Formula	Symmetry	Case	Method	Remark	Result
boron nitride (BN)	-	neutral N vacancy in a sheet, 32 atoms/cell	HSE06@PBE	-	E_vac − E_VBM 3.32 eV
Ga4Se3S	P3m1	neutral H in an interstitial position, in-plane strain: +2% biaxial, plane: (0001), cell size: 32 atoms, μi = μi(pure element)	PBE+D3	doubtful: it includes the strain energy of another functional's geometry	defect formation enthalpy ΔHf 1.31 eV